Computed values

compound; symmetry; system; method; remark; result
AuInLa; -; (001) film, ≈12-Å-thick layer with the outermost La substituted by Sr, indices in the ordered crystal's lattice basis; AM05; -; DOS within ~0.2 eV of EF 0.716 states/eV per atom
NiPd2 (100); I4/mmm; film 4.1 angstroms in thickness; HSEsol; -; "DOS within ~0.2 eV of EF 0.346 states/eV per atom; spin polarization ratio near the Fermi energy -24.36 %; largest single-site spin moment (m_max) 1.503 Bohr magnetons"
AuMnSe4; P2/m; Cd substitutional on Mn (Cd_Mn), Cd doping level: 25%; r²SCAN; -; "DOS within ~0.4 eV of EF 0.359 states/eV per atom; spin polarization ratio near the Fermi energy -6.54 %; total magnetization of the cell 8.21 Bohr magnetons; largest single-site spin moment (m_max) 3.130 Bohr magnetons"
CCr2N3Ti2 (11-20); R-3m; film 7.4 angstroms in thickness; PBEsol; doubtful; net magnetic moment μ 0.04 Bohr magnetons per atom
TaMo2; I4/mmm; -; MVS; -; DOS within ~0.4 eV of EF 0.444 states/eV per atom
Hf8Zn11GaAl12; Fmmm; -; AM05; doubtful: the average over energy may be far from the value at the Fermi level itself, and can even change the other way; DOS within ~0.4 eV of EF 0.281 states/eV per atom
LaSbP2; Cm; Ca substituting for La, 1 in 9; r²SCAN; -; theoretical ε(lowest unoccupied) − ε(highest occupied) 0.000 eV
I2RbTl; R-3m; -; HSE06; -; theoretical energy gap 3.89 eV
InLa2 (001); Pnma; film 19.5 angstroms in thickness; r²SCAN; doubtful: the cells may differ in a second way, such as a distortion that only some of them made, so their differences needn't come from the stated change; DOS within ~0.2 eV of EF 0.964 states/eV per atom
Cd2SeTe3Zn2; P3m1; I substitutional on Te (I_Te) (site 2 of 3), substitution level 1/12; r²SCAN; -; "lattice parameter a 4.414 Å; cell parameter along the c axis 14.63 Å; average of the 4 shortest interatomic distances from the doping site 2.997 Å; change in cell volume per atom 1.815 %"
ClH4IO2V; Cm; -; PBEsol; not the ground state; V/N 14.4 Å3/atom
SrAl2P2; P63/mmc; Pb substituting for Al, 1 in 12; r²SCAN; -; energy of substitution 1.61 eV
Al3Ga2NP4; P1; -; PBE0; -; theoretical energy gap 2.98 eV
Hf2S6Sn; -; neutral S-site vacancy (V_S) in a sheet, simulation box of 36 atoms; r²SCAN; doubtful; EA 5.45 eV
Au5Ca4In (110); P4/mmm; film 7.6 angstroms in thickness; r²SCAN; -; "mean nearest-neighbour distance 3.008 Å; film thickness measured between the outermost atomic centers 5.245 Å; minimum interatomic distance 2.914 Å"
C4MoNb2W; P3m1; -; PBEsol; -; "DOS within ~0.2 eV of EF 0.436 states/eV per atom; GH 179.0 GPa; Hill Young's modulus EH 455.6 GPa; single-crystal elastic constant C11 560.5 GPa; single-crystal elastic constant C12 218.5 GPa; single-crystal elastic constant C13 161.4 GPa"
Sb2Sc3Te; C2/c; -; MACE-MPA-0 (machine-learned potential); -; V/N 25.7 Å3/atom
La2RhIn8; P4/mmm; Ag substituting for In (site 2 of 3), 6.25% Ag; PBEsol+DMFT; -; "maximum long-time d-shell magnetic moment in the paramagnetic phase 0.045 Bohr magnetons; maximum instantaneous local moment of a d shell 1.138 Bohr magnetons"
As2ScY2; P4/mbm; P substitutional on As (P_As), substitution level 1/12; HSE06; doubtful: it includes the strain energy of another functional's geometry; energy of substitution -0.09 eV
AuCa4Pt; P4/mmm; -; PBEsol; -; V/N 28.6 Å3/atom
Zr2Co2Sn; P4/mbm; (100) surface, 14.2 Å film; r²SCAN; -; E_vac − EF 3.45 eV
Ti2Sn3S6Se4; C2/m; sheet, 1 layer; SevenNet-l3i5 (machine-learned potential); doubtful: it includes the strain energy of another functional's geometry; ΔHf -0.67 eV/atom
Mg2Ga; P-62m; -; MS0; -; DOS within ~0.4 eV of EF 0.402 states/eV per atom
PoSe3 (001); Im-3m; film 17.6 angstroms in thickness; r2SCAN+SOC; -; DOS within ~0.2 eV of EF 0.511 states/eV per atom
Cs2SbTl (100); Imm2; film 9.2 angstroms in thickness; r2SCAN+D3(BJ)-ATM+SOC; doubtful: it includes the strain energy of another functional's geometry; surface energy γ 0.28 J m-2
Ag2HgGeSe4; I-42m; (100) surface, 11.8 Å film; HISS+SOC; -; EA 5.01 eV
B2HfNi2; I4/mmm; -; PBEsol; -; ΔHf -0.71 eV/atom
Hg5Se7Zn2; P1; S substitutional on Se (S_Se) (site 2 of 4), substitution level 1/14; mBEEF; doubtful: it includes the strain energy of another functional's geometry; energy of substitution 0.02 eV
Rb; I4/mmm; (001) surface, 16.0 Å film; WC; doubtful; DOS within ~0.2 eV of EF 0.887 states/eV per atom
Nb2PtNi; I4/mmm; -; PBEsol; -; DOS within ~0.4 eV of EF 0.738 states/eV per atom
Mg2Cd2ZnTe5; Cm; -; r²SCAN; -; "theoretical widest band gap in the vicinity of the Fermi level 1.567 eV; theoretical ε(lowest unoccupied) − ε(highest occupied) 1.567 eV"
GeTe2Y3; C2/m; P substitutional on Te (P_Te) (site 1 of 3), substitution level 1/12; HSE06; -; energy of substitution -0.59 eV